Calculated properties

When a single Cr adatom at a B step (with a triangular microfacet) of Au(111) is calculated with RPBE (remark: the same calculation in r2SCAN+rVV10 missed its lab check on barriers), the E_d on the upper terrace (hop mechanism) is 0.088 eV, the energy barrier for hops parallel to the step, at its lower edge is 0.270 eV, the E_hop for descent over the step (from the upper edge) is 0.351 eV, the saddle-point energy for hopping down the step relative to the terrace-diffusion saddle point is 0.281 eV, the interlayer diffusion barrier by the exchange (push-out) mechanism, from the upper step edge is 0.066 eV and the Schwoebel barrier for exchange at the step edge (descent saddle less terrace saddle) is -0.004 eV. When the ligand transfer O* + Hacnac → O-H* + acnac* (acnac = 4-iminopent-2-en-2-olate), which hands acnac to a top Ti atom (originally bonded to 5 O) on TiO2 (rutile, P4₂/mnm, clean (110) surface) (1.15 nm² surface cell) is calculated with RPBE//r2SCAN+rVV10 (remark: not checked against measurements; sensitive to the slab's thickness), the initial-state adsorption energy E_ads (negative values indicate binding) is -0.11 eV and the energy of reaction, separated reactants to product is 0.31 eV. When rhenium on the iridium site (Re_Ir) in IrSi (iridium monosilicide) (space group #62) (rich limits from the elemental reference phases or the onset of spontaneous vacancy formation, neglecting secondary compound phases) is calculated with PBEsol on r2SCAN geometries (remark: not checked against measurements), the solution energy of Re under Ir-rich conditions, relative to bulk Re is 1.35 eV and the solution energy of Re under Si-rich conditions, relative to bulk Re is -0.11 eV. We ran DFT-PBEsol on Ti substituting for Si at the coincidence interface of tetragonal WSi2(110) with N-terminated TiN(111) (one solute atom per 0.71 nm², matched at 4:9 surface cells, rotated by 0.2°, TiN strained by 1.2% and 0.4%) (remark: the same calculation in r2SCAN missed its lab check; an idealized interface, with no sites tried inside the TiN; the fracture surfaces are metastable) and found that its Rice-Wang embrittlement energy per solute atom, signed negative for embrittlers and positive for cohesion enhancers, solute ending up on the WSi2 fracture surface is 0.20 eV. We ran hybrid DFT (HSE06) on an O vacancy holding one H (charge 0; as H on metal; the missing O was bonded to 1 Ga and 2 Zn; nearest metals Zn at 1.8 Å, Ga at 1.9 Å, Zn at 2.0 Å, Zn at 2.7 Å and Zn at 3.3 Å) in glassy InGaZnO4 (remark: not checked against measurements; a learned potential made the glass; it may ionize in a larger cell) and found that its energy with respect to the mean of the two adjacent charge states (positive means this state is never stable) is 0.77 eV. We ran HSE06 on r2SCAN geometries on an O atom (bonded to 4 In; 3.55 Å from the defect) at an O vacancy (charge 0; the missing O was bonded to 2 In and 2 Zn; nearest metals In at 1.7 Å, In at 2.0 Å, Zn at 2.1 Å, Zn at 2.5 Å and In at 3.6 Å) in amorphous In-Zn mixed oxide with a molar In-to-Zn ratio of 1:1 (remark: such values missed their lab check; a learned potential made the glass) and found that its ¹⁷O QCC (C_Q) is -3.17 MHz. We ran DLPNO-CCSD(T)/CBS//B3LYP-D4 plus ωB97M-V/SMD solvation on HF2⁻ attack on Si(OH)F2-OH in aqueous solution with Si–O bond cleavage (extra explicit waters: 3, etchant: 1 M, mechanism: associative) (remark: this method missed its lab check; the change with temperature is unreliable) and found that its log10 of the reaction rate per bond in 1/s from the Eyring equation at 80 °C with 1 M etchant is 7.3. When the band of the umbrella of CH3 bonded to Al (one mode per cell) at the reacting site after the step AlMe3 → AlMe2* + Me* on adsorbate-free Ru(0001) (cell area 1.0 nm²) is calculated with rev-vdW-DF2 (remark: such values missed their lab check in r2SCAN+rVV10; the product may have lower forms), the band position (harmonic approximation) is 1167 1/cm. We ran r2SCAN+rVV10 on the band of the symmetric C-H stretch of CH3 bonded to In (2 modes per cell) at the reacting site after the step InMe3 → InMe2* + Me* on adsorbate-free Rh(111) (cell area 1.0 nm²) (remark: not checked against measurements; the product may have lower forms) and found that its IR intensity per cell with the field normal to the surface is 11 km/mol. We ran DFT (r2SCAN) on the V_Ga-H complex near the interface of SiO2 on polar GaN faces (d = 3.3 Å into GaN, interface 1: Ga-polar GaN(0001)/SiO2) (remark: one site in one model; a metastable level in HSE06; the defect moves or rebonds away from this site; the same calculation in HSE06 missed its lab check) and found that its E(+3/+2) − E_V, with E_V of GaN is 0.23 eV. When a surface Cu atom (bonded to 8 Cu, and to Si of the adsorbate; level with the adsorbate-free surface's top heavy atom) beside reacted SiH2Cl2 (split into ClH2Si (on Cu) and Cl (on Cu)) on adsorbate-free Cu(100) (0.99 nm⁻² coverage) is calculated with r2SCAN+rVV10 (remark: other products may be lower), the shortest Cu–Cu bond is 2.47 Å, the upper end of the Cu–Cu bond-length range is 2.63 Å and the Cu–Si bond length to the adsorbate is 2.25 Å. When an O atom (bonded to 3 In and 1 Zn at 2.01 to 2.29 Å) in amorphous In-Ga-Zn oxide (In:Ga:Zn = 3:2:1) (defect-free, quenched sample 6) is calculated with DFT (r2SCAN) (remark: such values missed their lab check; a learned potential made the glass), the ¹⁷O QCC (C_Q) is 1.42 MHz and the quadrupole asymmetry parameter η is 0.83. When one impact of a neutral 50 eV Ar atom on rearranged amorphous Si3N4 with NH2 and NH groups (polar angle 55° from the surface normal, flight line 1.34 Å from H 2.4 Å down from the top and 1.36 Å from N 3.0 Å down from the top, slab temperature 0 K) is calculated with PBEsol on r2SCAN geometries (remark: not checked against measurements; one trajectory, not a mean; a learned potential made the glass), the lasting change in total energy on going from the undisturbed target and free incident particle to the relaxed target plus any departed particles at rest is 1.77 eV. We ran PBE0-D3(BJ)/SMD//B3LYP-D4 on the aqueous cleavage of the Ge-H bond of Ge(SiH3)3-H (a cluster model of SiGe) by OH⁻ with N(CH3)4⁺ (3 further explicit waters, etchant at 1 mol/L, its parts already together, direct path with no adduct) (remark: this method missed its lab check; no saddle was found, so a constrained structure stands in for it) and found that its Gibbs free energy of the first transition state (Ge-O bond formation and Ge-H bond cleavage) relative to the separated reactants at 25 °C is 121.8 kJ mol⁻¹. We ran rev-vdW-DF2 on an ordered monolayer of the thiol C4H10S (R-SH → RS* + H*, R = butyl, H* on a surface anion) on uncoated AlN(10-10) substrate (packing density 3.24 molecules/nm², 1 per supercell) (remark: this kind of calculation missed its lab check; such tilts were far too large) and found that its tail-group tilt (from surface normal) is 53 deg. We ran harmonic transition-state theory on rev-vdW-DF2 on the reaction AlH(CH3)2* → Al(CH3)2* + H* on Al-terminated θ-CuAl2(001) precovered with 2.2 dmap per nm² (1.83 nm² cell, dmap: 1-dimethylamino-2-propoxide) (remark: this method missed its lab check on clean surfaces' barriers; the layer rearranges into a higher form than its reference, and a lower one may exist; the surface itself rearranges) and found that its log10(k_f/s⁻¹) at 200 °C is 8.2, its log10(k_f/s⁻¹) at 300 °C is 9.1 and its log10(k_f/s⁻¹) at 400 °C is 9.7. When a slab model of the orthorhombic Pca21 Hf0.5Zr0.5O2 (010) surface (free-standing, 8 cation layers) (polar axis: c, ordering: alternate Hf and Zr planes, adsorbate loading per face: 2 H2O per 27 Å²) is calculated with r2SCAN+rVV10 (remark: this method missed its lab check), the surface energy γ (mean of both faces, relative to the crystal and free H2O at 0 K) is -0.13 J/m² and the integral adsorption energy per H2O, starting from the uncovered film (negative for exothermic uptake) is -1.935 eV. We ran r2SCAN+rVV10 with HSE06 band edges on tantalum on the germanium site (Ta_Ge) in ordered GeSe0.75S0.25 (space group #2) (ordered alloy, 2i site with mixed 1 S / 2 Se coordination, mean neighbour distance 2.53 Å, growth regime giving the lowest formation energy, Ta and Ge chemical potentials of -2.44 and 0 eV referenced to the elemental phases) (remark: not checked against measurements) and found that its E_f(q = +3, E_F = E_VBM) is 2.07 eV, its E_f(q = +2, E_F = E_VBM) is 2.15 eV, its E_f(q = +1, E_F = E_VBM) is 2.52 eV, its E_f(q = 0, E_F = E_VBM) is 3.18 eV, its E_f(q = -1, E_F = E_VBM) is 4.16 eV and its E_f(q = -2, E_F = E_VBM) is 5.43 eV. We ran r2SCAN+rVV10 on an orthorhombic (Pca2_1) HfO2(111) ferroelectric capacitor with Ru(0001) electrodes at zero bias (6 cation planes thick, hcp Ru strained to fit the film, abrupt single-domain model, polarization counted from cubic fluorite, with 1/2 O removed and 1/2 F added for each outermost cation at its top interface, polarized toward the top interface, at the interface that the polarization points toward) (remark: not checked against measurements) and found that its z(outermost O) − z(outermost cations) in the film (z pointing outward) is 0.72 Å. When an intermediate minimum on the potential energy surface for the gas-phase ligand exchange PtH(CH3)(CO)2 + SiH4 → PtH2(CO)2 + SiH3CH3 (S = 0, has the new Pt–H bond and the Pt–C bond to be cleaved, lacks the other reacting bonds) is calculated with PW6B95-D3(BJ)//ωB97X-D3(BJ) (remark: not checked against measurements), the relative enthalpy ΔH at 298 K (isolated reactants taken as zero) is 18.1 kJ mol⁻¹. When a single Bi adatom at an A step (with a square microfacet) of Ti(0001) is calculated with DFT-PBEsol, the distance to the nearest Ti atom at the step's foot is 2.85 Å and the size of the Hirshfeld local spin moment at the step foot is 0.00 μB. We ran HSE06-D3(BJ)//r2SCAN+rVV10 on the reaction O-ZnMe* + H2O → O-Zn(OH)* + CH4 (co-reactant's ligand exchange; following O-H* + ZnMe2 → O-ZnMe* + CH4; the grafted Zn is bonded to one O and one OH of the surface) on hydroxylated bixbyite In2O3(111), with 3.4 bridging OH per nm² (1.78 nm² cell) (remark: r2SCAN+rVV10 missed its lab check on barriers) and found that its activation energy with respect to the adsorbed reactant is 1.46 eV, its transition state energy with respect to the isolated reactants is 0.44 eV and its reverse activation barrier measured from the adsorbed final state is 1.02 eV. We ran DFT (r2SCAN) on the 13 non-hydroxyl O atoms (those within 4 Å of the defect) at interstitial H (charge +1; as a hydroxyl; nearest metals Ga at 2.4 Å, Ga at 2.5 Å, Ga at 2.9 Å, Ga at 3.0 Å and Ga at 3.0 Å) in amorphous Ga-Zn mixed oxide with a molar Ga-to-Zn ratio of 5:1 (remark: not checked against measurements; a learned potential made the glass; without the cell's charged background, about 0.2 eV higher per unit of positive charge) and found that its mean O 1s ΔBE (initial state, same atoms, defective minus defect-free) is 0.09 eV. We ran PBEsol ΔSCF on r2SCAN+rVV10 geometries on an Al atom (in CH3AlCl; bonded to C and Cl, and to Ge of the surface) of reacted AlMe2Cl (split into CH3AlCl (on Ge and Si) and CH3 (on Si)) on adsorbate-free (100) surface of Si0.5Ge0.5 with p(2×2)-ordered tilted dimers (0.82 nm⁻² coverage) (remark: not checked against measurements; one random arrangement of the alloy; other products may be lower) and found that its Al 2p3/2 core-level shift (CLS) referenced to Al coordinated by 2 C and Cl in the free AlMe2Cl molecule is -1.35 eV. We ran r2SCAN+rVV10 on the reaction CCl4(g) → CCl3* + Cl* (dissociative adsorption; CCl3 goes to the As atom and Cl to the Ga atom) at two bonded surface atoms (bare Ga and bare As) on clean GaAs(110) (1.35 nm² cell) and found that its ΔE_ZPE of the intrinsic activation barrier (adsorbed state → TS) is -0.03 eV, its ΔZPE of the transition state relative to the separated reactants is -0.02 eV, its zero-point vibrational energy (ZPVE) correction to the adsorption energy of the reactant before it reacts is 0.01 eV and its ZPE correction to the reaction energy, separated reactants → product is 0.01 eV. When SiO2 (space group P3121) (α-quartz structure, in tension along [2-1-10], other stresses relaxed) is calculated with RPBE (remark: past the first instability in r2SCAN), the tensile Cauchy stress σ at a strain of 27.5% is 37.5 GPa and the tensile Cauchy stress σ at a strain of 30% is 40.1 GPa. When an O atom (bonded to 1 In and 2 Ga; 3.51 Å from the defect) at an O vacancy with one H 2.6 Å away (charge -1; as H on metal; the missing O was bonded to 1 In, 1 Ga and 2 Zn; the metals nearest to the vacant site are Ga at 1.6 Å, In at 1.7 Å, Zn at 2.2 Å, Zn at 2.3 Å and Zn at 3.6 Å) in amorphous In-Ga-Zn oxide (In:Ga:Zn = 2:1:1) is calculated with LAK on r2SCAN geometries (remark: such values missed their lab check; a learned potential made the glass; metals trap two of the electrons, and in HSE06 such forms are almost never as stable as charge +1), the ¹⁷O QCC (C_Q) is 3.99 MHz. When the Sn impurity at a coherent Ir(111)–Ru(0001) interface (1 solute per 0.77 nm², 1:1 surface unit cell match, twist angle 0°, Ru strain 0.5% and 0.5%) is calculated with RPBE (remark: not checked against measurements; an idealized interface, with no sites tried inside the Ru), the segregation energy at the most stable site, relative to a substitutional site in bulk Ir (negative = favorable segregation) is -0.04 eV. When an indium–niobium defect pair (In_Hf–Nb_Hf) in m-hafnia (charge +1, spin 1/2, about C1 symmetry, nucleus: In with 7 O at 2.09 to 2.34 Å, part of the defect, 2.21 Å from the atom with the most spin) is calculated with hybrid DFT (HSE06) (remark: the isotropic part lacks core polarization), the ¹¹⁵In hyperfine A-tensor eigenvalue with the smallest absolute value is -66.3 MHz, the ¹¹⁵In A-tensor principal component (middle in magnitude) is -68.0 MHz and the largest-magnitude principal value of the ¹¹⁵In hyperfine tensor is -72.3 MHz. We ran r2SCAN-D4//ωB97X-D3(BJ) on the product complex of the gas-phase protolysis Co(EtCp)2 + N2H4 → Co(NH2NH)(EtCp) + EtCpH (doublet; EtCpH: 1-ethylcyclopentadiene) (remark: not checked against measurements) and found that its relative enthalpy ΔH at 298 K (isolated reactants taken as zero) is 68.0 kJ mol⁻¹. We ran r2SCAN+rVV10 on zinc-doped Hf0.5Zr0.5O2 in the polar Pca2_1 phase, Zn on 3.12% of cation sites with compensating V_O on 1.56% of O sites ((001) epitaxial film, biaxial strain of -2%, alloy modelled by one Zr16Hf15ZnO63 SQS, spatially uniform switching where the spacer layers turn polar and the polar layers turn into spacers) and found that its transition-state cell volume normalized per cation site is 32.61 Å^3 and its theoretical band-gap energy (at the transition state) is 4.18 eV. When an In atom (bonded to 5 O; to 6 O without the defect; 2.65 Å from the defect) at an O vacancy holding two H (charge +2; as one H on metal and a hydroxyl; the missing O was bonded to 3 In and 1 Zn; nearest metals Zn at 1.7 Å, In at 2.0 Å, In at 2.6 Å, In at 3.0 Å and In at 3.6 Å) in amorphous In-Zn mixed oxide with a molar In-to-Zn ratio of 1:3 is calculated with LAK on r2SCAN geometries (remark: such values missed their lab check, which had only other elements; a learned potential made the glass; the sign means little, as η is near 1), the nuclear quadrupole interaction constant C_Q(¹¹⁵In) is 189 MHz.